DFT results

compound, space group, functional, volume [Å³/atom]
LiRu2Si, Fm-3m, HISS, 11.7
trigonal ZrSi2O6, P-31m, r²SCAN, 9.4